DFT results

Q: What does DFT (r2SCAN) give for a complex of Hf on the In site and Al on the In site in cubic indium sesquioxide (q = +1, In sites with In–O = 2.18 Å (×6) and In–O = 2.13–2.23 Å (×6), respectively) (remark: such values missed their lab check, which had only other elements)?
A: The initial-state In 3d core-level binding energy shift relative to the pristine crystal for an atom 2.7 Å from the defect center is 0.41 eV, the initial-state In 3d core-level binding energy shift relative to the pristine crystal for an atom 3.8 Å from the defect center is 0.29 eV, the initial-state In 3d core-level binding energy shift relative to the pristine crystal for an atom 3.9 Å from the defect center is 0.47 eV, the initial-state In 3d core-level binding energy shift relative to the pristine crystal for an atom 4.5 Å from the defect center is 0.24 eV, the initial-state In 3d core-level binding energy shift relative to the pristine crystal for an atom 4.6 Å from the defect center is 0.24 eV and the initial-state In 3d core-level binding energy shift relative to the pristine crystal for an atom 5.3 Å from the defect center is 0.42 eV.